First-principles data

According to r2SCAN+rVV10//rev-vdW-DF2, atomic Al adsorbed on Al/Co-terminated CoAl(110) (surface cell area 0.91 nm²) (remark: not checked against measurements; the slab's lower magnetic state isn't used) has an average formation energy per adsorbate at a coverage of 1.1 nm⁻², relative to bulk Al of -0.54 eV, an average formation energy per adsorbate at a coverage of 4.4 nm⁻², relative to bulk Al of -0.57 eV, an average formation energy per adsorbate at a coverage of 6.6 nm⁻², relative to bulk Al of -0.60 eV, an average formation energy per adsorbate at a coverage of 8.8 nm⁻², relative to bulk Al of -0.58 eV, an average formation energy per adsorbate at a coverage of 11.0 nm⁻², relative to bulk Al of -0.59 eV and an average formation energy per adsorbate at a coverage of 13.2 nm⁻², relative to bulk Al of -0.57 eV.
At the transition-state theory on optB88-vdW//r2SCAN+rVV10 level, HfI4 adsorbed on a full inhibitor layer of butanethiol (bound by BuSH → C4H9S* + ½ H2; 6.1 per nm²), less one molecule per cell, on clean (111) surface of copper (lateral cell area 1.48 nm², under 10 Pa of gas) (remark: not checked against measurements; with estimated vibrations) shows a base-10 logarithm of the equilibrium fractional coverage of the intact adsorbate at 250 °C, without reactions of -7.0.
At the B3LYP-D4/C-PCM level, the second saddle point on the path by which water cleaves the Si–O bond of the SiO2 model compound Si(OH)3-OSi(OH)3 in aqueous solution (no further explicit waters, etchant at 1 mol/L, associative path; at this point: Si-O breaks and H transfer) shows a Si–O_LG distance (LG: leaving group) of 2.299 Å and an imaginary frequency (absolute value) of 186 1/cm.
According to hybrid DFT (HSE06), a water molecule taken up intact or as two OH groups by a loosely packed amorphous InGaZnO4 network of density 4.75 g/cm³ (remark: a learned potential made the glass; not checked against measurements, and a related check on crystals missed) has a standard deviation over sites beside voids of the energy as two hydroxyls less that as the whole molecule of 0.28 eV.
At the DFT-PBEsol level, cubic SnCuMg (F-43m) shows a unit-cell edge length a of 6.154 Å. Measurements on SnCuMg (F-43m) find a = 6.262 Å (MgAgAs type).
According to CCSD(T)//PBE0-D3(BJ), the gas-phase reaction Ta(OH) → Ta + OH (remark: not checked against measurements; spin-orbit coupling is treated only roughly; a large T1 diagnostic; the program warned about an electronic state) has a BDE at 298 K of 450.0 kJ mol⁻¹.
According to r2SCAN+rVV10//rev-vdW-DF2, the SiN(C(CH3)(NCH3))(CH3) surface species on ruthenium (0001) (remark: the same calculation in rev-vdW-DF2 missed its lab check) has a formation energy relative to CH4(g), NH3(g), SiH4(g) and H2(g) of 1.79 eV.
According to LAK ΔSCF on r2SCAN geometries, an O atom (neighbours Zn at 1.97 Å (which has 4 O), Zn at 1.99 Å (4 O), Zn at 2.01 Å (4 O), Zn at 2.03 Å (4 O)) in non-crystalline In–Ga–Zn oxide with [In]:[Ga]:[Zn] = 1:1:4 (quenched, defect-free, sample ID 3) (remark: not checked against measurements; a learned potential made the glass) has an E_B(O 1s) − ⟨E_B(O 1s, defect-free film)⟩ of -0.50 eV.
At the r2SCAN ΔSCF on HSE06+D3(BJ) geometries level, an O atom (bonded to 2 Hf at 1.94 to 1.99 Å with an angle of 110°; 0.0 Å from the defect's centre; 1.2 Å into the amorphous HfO2 from the interface) at an O dangling bond (backed by two Hf) (charge -1; 1.2 Å into the amorphous HfO2 from the interface) in a stack of amorphous HfO2 on monolayer MoS2 (remark: atoms' shifts narrowly missed their lab check; one small model of the interface) shows an O 1s binding energy shift relative to the average inside the defect-free amorphous HfO2 of -0.93 eV.
According to PW6B95-D3(BJ)//ωB97X-D3(BJ), the gas-phase reaction MoOF4 + Si(OH)2(OSiH3)2 → Mo(OSi(OH)(OSiH3)2)(OH)F4 (second reactant: a molecular model of a geminal silanol; surface modeled: silica) (remark: not checked against measurements) has an activation enthalpy at 298 K relative to the separated reactants on the singlet surface of 81.0 kJ mol⁻¹.
According to DFT (r2SCAN), the monoclinic β polymorph of Ga2O3 (C2/m) with Ga-site Ge doping (site fraction 8.33%, dopant density 3.2×10²¹/cm³) (r2SCAN cell dimensions of the dopant-free crystal, periodic neutral dopants on 4-coordinate sites with O ligands, local point group m, spin-orbit effects excluded) (remark: the same calculation in HSE06 missed its lab check; another form is close in energy, and other methods may prefer it) has a Moss–Burstein shift from rigid-band filling of the pure host to the same electron concentration of 1.910 eV, an electron effective mass from the plasma frequency (undoped host, rigid bands, same n) of 0.593 m_e and an unscreened plasma frequency ħω_p (rigid-band model of the undoped host, same electron density) of 2.72 eV.
According to r2SCAN-D4//ωB97X-D3(BJ), the gas-phase ligand exchange Ir(acac)(CO)2 + SiH3N(CH3)2 → Ir(N(CH3)2)(CO)2 + SiH3OC(CH3)(CHC(CH3)(O)) (acac: acetylacetonate) (remark: not checked against measurements; a far lower saddle may exist) has a 298 K enthalpy of the transition structure for elementary step 1 of 2 on the singlet PES relative to infinitely separated reactants of 42.9 kJ mol⁻¹.
According to HSE06-D3(BJ) on r2SCAN+rVV10 geometries, an antiparallel bilayer of CdI2-type CaCl2 on InSe in AbbA AcB stacking (anion positions in capital letters, lowest plane first, strained to remove the lattice mismatch) (remark: not checked against measurements; sensitive to the layer spacing, which this method didn't relax) has an energy difference from the AbbA BaC stacking order of 105.15 meV per unit cell.
According to PBEsol + Boltzmann transport with a constant relaxation time, hexagonal InRhLa (P-62m) (r2SCAN-optimized geometry) (remark: the same calculation in r2SCAN missed its lab check on Hall coefficients for a constant mean free path; a component's sign depends on the scattering that is assumed) has an ordinary R_H at 295 K (H ∥ a, low-field limit, negative if electron-like) of -2.74 ×10⁻¹⁰ m³/C, an ordinary Hall resistivity per unit field ρ_H/B at 295 K for weak B along c (negative for electron-like conduction) of -3.35 ×10⁻¹⁰ m³/C and an ordinary Hall effect (OHE) coefficient averaged over orientations at 295 K (weak field, negative for electrons) of -2.94 ×10⁻¹⁰ m³/C.
At the DFT-PBEsol level, the band of the antisymmetric C-H stretch of CH3 bonded to N (mixed with the antisymmetric C-H stretch of CH3 bonded to Si; the lower in wavenumber of 2 such; one mode per cell) at the reacting site before the step O-H* + O-SiMe2(NMe2)* → (O)2SiMe2* + HNMe2 (earlier: SiMe2(NMe2)2 binds at O-H and loses NMe2 as HNMe2) on amorphous SiO2 with 4.1 OH per nm² (1.5 nm² cell) (remark: not checked against measurements; one small patch, and a learned potential made the glass; rough, from few k-points) shows an in-plane infrared intensity I_x + I_y per cell of 9.6 km/mol.
At the r2SCAN+rVV10 level, W(CO)6 adsorbed on TiN(111) with a full monolayer of NH at the next N lattice sites (adsorbed without dissociation, 1.08/nm²) (remark: an idealized termination) shows a total Bader charge summed over the adsorbate atoms, net of nuclear charge of -0.16 e and a Φ(with adsorbate) − Φ(without adsorbate) of 0.61 eV.